Calculated properties

Formula	Symmetry	Case	Functional	Remark	Result
sapphire (Al<sub>2</sub>O<sub>3</sub>)	-	C-for-O substitution (C<sub>O</sub>), charge +3, spin 1/2, about C1 symmetry, nucleus: Al with 5 O at 1.76 to 2.07 Å and 1 C at 2.16 Å, 2.16 Å from the atom with the most spin	DD-PBE0 on HSE06 geometries	the isotropic part lacks core polarization	isotropic ²⁷Al HFCC 32.2 MHz; axial hyperfine coupling constant b of ²⁷Al with A∥ = a + 2b 5.40 MHz
amorphous ternary oxide containing indium and gallium in a mole ratio of 1 to 2	-	O atom (bonded to 1 In and 2 Ga; 3.94 Å from the defect) at interstitial H (charge +1; as a hydroxyl; nearest metals Ga at 2.3 Å, In at 2.5 Å, Ga at 2.7 Å, Ga at 2.8 Å and In at 3.1 Å)	LAK on r²SCAN geometries	such values missed their lab check; a learned potential made the glass	¹⁷O quadrupolar coupling constant C_Q 6.09 MHz
perovskite SrTiO3 with 1 Al for Ti and 1 F for O in 4 formula units	-	lowest arrangement found, stress-free, space group P4, pseudocubic axes a ≤ b ≤ c, single domain at 0 K and fixed strain	LDA	the same calculation in r2SCAN+rVV10 missed its lab check; a very soft mode makes the permittivity uncertain along one axis; omits the quantum motion that keeps real SrTiO3 non-polar	mean static dielectric constant ε<sub>0</sub> 83.4; ε<sub>s</sub> along a 90.4; zero-frequency dielectric constant for E ∥ b 90.4; static ε<sub>r</sub> along c 69.6
free-standing rutile (P42/mnm) TiO<sub>2</sub>(110) slab with 4 cation layers	-	2×1 cell, with 5 H2O taken up on each face per 38 Å² cell	r²SCAN+rVV10	not checked against measurements	cation sublattice layer spacing L1–L2 (L1 at the surface, both faces averaged) 3.250 Å; cation sublattice layer spacing L2–L3 (L1 at the surface, both faces averaged) 3.254 Å
SOCl<sub>2</sub> adsorbate on a fluorinated m-HfO<sub>2</sub>(-111) slab, 18.3 F atoms/nm²	-	coverage 0.76 per nm², intact	r²SCAN+rVV10	the surface is metastable, as it has a lower form; a bond of the surface opens	shortest O_ads–Hf_surf bond distance 2.33 Å; largest Δd(S-Cl) on adsorption -0.057 Å; largest Δd(S-O) on adsorption 0.026 Å
TiO<sub>2</sub> (anatase, 8 f.u.) with 2 of the Ti sites occupied by Lu and 1 of the O sites vacant	-	lowest arrangement found, stress-free, space group P1, the ideal anatase cell's axes a ≤ b, single domain at 0 K and fixed strain	r²SCAN+rVV10 with PBEsol's Born charges and ε∞	this method missed its lab check; the anatase cell is probably only metastable; the anatase cell is partly reconstructed	lowest eigenvalue of ε(0) 14.6; intermediate principal static relative permittivity 22.8; maximum static dielectric eigenvalue ε<sub>max</sub> 23.8
a-InGaZnO (In:Ga:Zn = 1:1:2)	-	O atom (neighbours Ga at 1.83 Å (which has 4 O), Zn at 1.87 Å (4 O), Zn at 1.93 Å (4 O)), defect-free, quenched sample 4	r²SCAN ΔSCF	not checked against measurements; a learned potential made the glass	ΔBE(O 1s) relative to the O mean in the defect-free film 0.04 eV
CH<sub>2</sub>C(O)CHC(O)O* → CH<sub>2</sub>C(CH)O* + CO<sub>2</sub>* on Cu(111)	-	-	optB88-vdW//rev-vdW-DF2	the same calculation in rev-vdW-DF2 missed its lab check	forward activation barrier from the adsorbed reactant 1.06 eV
ZrO<sub>2</sub> with an amorphous structure	-	one He atom, at one cell's lowest site, centred 2.38 Å from the nearest atom of the undisturbed glass, closest contact He to O 2.45 Å	rev-vdW-DF2 on r²SCAN+rVV10 geometries	not checked against measurements; a learned potential made the glass	solution energy (relative to the free gas, negative if bound) 0.21 eV
MoCl<sub>5</sub> adsorbate on the clean (110) surface of molybdenum	-	coverage 0.89 per nm², reacted: split into MoCl (on Mo) and 4 × Cl (on Mo), 4 Mo-Cl bonds opened	rev-vdW-DF2	the same calculation in r2SCAN+rVV10 missed its lab check; other products may be lower	reaction energy for chemisorption from the gas, with reaction at the surface (negative = exothermic) -8.24 eV
a-InGaZnO<sub>4</sub> (low density, 4.75 g/cc)	-	O atom (bonded to 2 In and 2 Zn at 2.10 to 2.37 Å), defect-free, quenched sample 2	r²SCAN with semicore states	such values missed their lab check; a learned potential made the glass	¹⁷O quadrupolar coupling constant C_Q -2.04 MHz
Al(CH<sub>3</sub>CH(CH<sub>2</sub>)CH<sub>3</sub>) adsorbate on Al<sub>3</sub>Sc(111) with mixed Al/Sc termination	-	-	r²SCAN+rVV10//rev-vdW-DF2	the same calculation in rev-vdW-DF2 missed its lab check	formation energy referenced to solid Al and gas-phase CH<sub>4</sub> and H<sub>2</sub> 2.05 eV
third intermediate in the aqueous cleavage of the Si-Sn bond of SiF3-SnH3 (a cluster model of SiGeSn) by HF2⁻	-	3 further explicit waters, etchant at 1 mol/L, associative path; at this point: with the bond broken and a new group on the center	B3LYP-D4/C-PCM	-	Si–Sn distance to the leaving group 4.902 Å
clean Co(0001)	-	reaction MoO2Cl2 → MoOCl2* + O*, 0.84 nm² cell	optB88-vdW//r²SCAN+rVV10	r2SCAN+rVV10 missed its lab check on barriers	E<sub>a</sub> from the adsorbed state 0.72 eV; energy of the transition state with respect to the separated reactants -1.50 eV
SiO<sub>2</sub> (amorphous, surface OH: 4.1 nm⁻²)	-	band of the antisymmetric Si-O stretch of O bonded to two Si (one mode per cell) at the reacting site before the step O-SiHCl2* + H2O → O-SiHCl(OH)* + HCl (earlier: SiHCl3 binds at O-H and loses Cl as HCl), 1.5 nm² cell	PBEsol	one small patch, and a learned potential made the glass	bond length averaged over the stretching bonds 1.621 Å
beta-Si<sub>3</sub>N<sub>4</sub>	P6<sub>3</sub>/m	Mn-for-Si substitution (Mn<sub>Si</sub>), net spin 2 μB at charge +1 and 3 μB at charge 0	HISS	this method missed its lab check	(+/0) defect level above the top of the valence band 0.69 eV; donor ionization energy (+/0) 5.94 eV
gaseous Ir(OMe)	-	name: methoxoiridium	r²SCAN-D4//ωB97X-D3(BJ)	not checked against measurements; not a one-electron transition, so may not be a spectrum's first strong band	vertical IE 8.28 eV
S-for-Si substitution at the Si-terminated CoSi<sub>2</sub>(111)/N-terminated TaN(0001) (WC-type) CSL interface	-	one solute atom per 0.86 nm², matched at 7:12 surface cells, rotated by 10.9°, TaN strained by -2.2% and -2.2%	r2SCAN	not checked against measurements; an idealized interface, with no sites tried inside the TaN; a lower structure may exist; the clean interface may be only metastable	solute binding energy at the most stable site relative to a substitutional site in bulk CoSi<sub>2</sub>, negative if bound -0.64 eV
interstitial H at the coincidence interface of tetragonal MoSi2(110) with Ti(0001)	-	most stable interstitial site, one solute atom per 0.71 nm², matched at 4:9 surface cells, rotated by 0.1°, Ti strained by 2.8% and 2.5%	r2SCAN	not checked against measurements; an idealized interface, with no sites tried inside the Ti	E<sub>segr</sub> vs interstitial solute in bulk MoSi<sub>2</sub> (<0 = bound) -1.94 eV
CH2CHCHCH2 adsorbed on Si-terminated tetragonal MoSi2(112)	-	-	detailed balance with unit sticking on optB88-vdW//rev-vdW-DF2	the same calculation in rev-vdW-DF2 missed its lab check on binding energies	lg(k<sub>des</sub>/s⁻¹) at T = 200 °C -5.1; lg(k<sub>des</sub>/s⁻¹) at T = 300 °C -1.1; lg(k<sub>des</sub>/s⁻¹) at T = 400 °C 1.8
a-InGaZnO (In:Ga:Zn = 3:1:1)	-	O atom (neighbours Zn at 1.94 Å (which has 4 O), In at 2.01 Å (5 O), In at 2.10 Å (6 O), Zn at 2.19 Å (4 O); 2.2 Å from the defect) at an O vacancy (charge +2; the missing O was bonded to 2 In, 1 Ga and 1 Zn; nearest metals Zn at 2.1 Å, In at 2.4 Å, Ga at 2.5 Å, In at 2.7 Å and Zn at 3.3 Å)	HSE06 on r²SCAN geometries	such values missed their lab check; a learned potential made the glass; includes a lasting rearrangement of the glass	¹⁷O quadrupolar coupling constant C_Q 2.90 MHz; EFG tensor asymmetry 0.16
a free-standing (110) film of 2 cation layers cut from tetragonal (P42/nmc) Hf0.5Zr0.5O2	-	indexed on a 3.6 × 3.6 × 5.2 Å cell, Hf and Zr in alternate planes, in-plane lattice relaxed, with areas as cut, bare, held to its symmetry	PBEsol on r²SCAN+rVV10 geometries	not checked against measurements	E(parent bulk) − E(monoclinic P21/c bulk) 106.6 meV per cation
a-InGaZnO (In:Ga:Zn = 2:1:1)	-	O atom (bonded to 1 In and 2 Ga; 3.38 Å from the defect) at interstitial H (charge +1; as a hydroxyl; nearest metals Ga at 2.5 Å, In at 2.7 Å, In at 3.0 Å, In at 3.3 Å and Zn at 3.5 Å)	r2SCAN	not checked against measurements; a learned potential made the glass; without the cell's charged background, about 0.2 eV higher per unit of positive charge; with the core hole its sign may differ	initial-state ΔBE(O 1s) vs. the O mean in the defect-free film 0.14 eV; initial-state oxygen 1s core-electron binding energy minus that of the same atom without the defect 0.27 eV
the gas-phase dissociation CdI2⁻ → CdI + I⁻	-	-	ωB97M-V//ωB97X-D3(BJ)	not checked against measurements	D(0 K) 1.56 eV
the aqueous conversion of [Zn(C3H4N2)2(H2O)4]²⁺ (octahedral, singlet, ligand bound by 2 ring N, protonated at ring N ×2) to [Zn(C3H4N2)2(H2O)2]²⁺ (tetrahedral, singlet, ligand bound by 2 ring N, protonated at ring N ×2)	-	balanced by liquid water; ligand, in any protonation state: pyrazole	r²SCAN-D4/SMD//B3LYP-D4 with no outer waters	not checked against measurements	standard Gibbs energy difference (products − reactants) at 25 °C 12.7 kJ/mol
gas-phase reaction NFCl2 → NFCl + Cl	-	-	a collision-limit estimate on ωB97M(2)//PBE0-D3(BJ)	not checked against measurements	common logarithm of an upper bound on the high-pressure-limit rate constant in s⁻¹ at 200 °C 0.7; common logarithm of an upper bound on the high-pressure-limit rate constant in s⁻¹ at 300 °C 3.5; common logarithm of an upper bound on the high-pressure-limit rate constant in s⁻¹ at 400 °C 5.5
gas-phase dissociation GaH3(NMe3) → GaH2(NMe3) + H	-	-	CCSD(T)//ωB97X-D3(BJ)	not checked against measurements	dissociation energy at 0 K 3.59 eV
isolated neutral Na–Ga diatomic system	-	lowest electronic state found, relative to the separate atoms	scalar-relativistic Hartree-Fock	not checked against measurements	interatomic potential at 1.6 Å 6.401 eV; interatomic potential at 1.8 Å 3.636 eV; interatomic potential at 2 Å 2.119 eV; interatomic potential at 2.2 Å 1.036 eV; interatomic potential at 2.4 Å 0.408 eV; interatomic potential at 2.6 Å 0.078 eV
Al3Ti	I4/mmm	interstitial Ti, D022 structure	PBEsol + transition-state theory with r²SCAN vibrations	the same calculation in r2SCAN missed its lab check on diffusion in compounds; its lowest form is Ti on Al's site plus Al interstitial	log10 D<sub>defect</sub> (cm²/s) at 300 °C, in-plane (⊥ c) -17.0
Te-doped Pbcn Hf<sub>0.5</sub>Zr<sub>0.5</sub>O<sub>2</sub> (12.5 cat.% Te)	-	stress-free, one quasi-random Hf14Zr14Te4O64 cell	r²SCAN+rVV10	-	unit-cell volume per cation site 36.59 Å^3
formation of [SbF<sub>2</sub>(OH)<sub>3</sub>]²⁻ and H⁺ from [SbF<sub>2</sub>(OH)<sub>2</sub>]⁻ and H<sub>2</sub>O in water	-	-	r²SCAN-D4/SMD//B3LYP-D4 with no outer waters and a literature proton hydration energy	the same calculation in ωB97M-V/SMD missed its lab check; the method's mean absolute error on like measurements is 4.0 log units	−log₁₀ K<sub>a</sub> (T = 25 °C) 23.0
Ni/Si-terminated NiSi(111) with one Ni atom 1.7 Å below the surface replaced by As	-	axes b < a < c	r²SCAN+rVV10 on rescaled rev-vdW-DF2 geometries	the same calculation in rev-vdW-DF2 missed its lab check on pure metals; metastable, as the impurity lies over 1 eV lower away from the site; reference state: metastable, as a structure with a displaced host atom lies over 1 eV lower	energy change on moving the impurity to this site from an equivalent site 4.0 Å below the surface -0.77 eV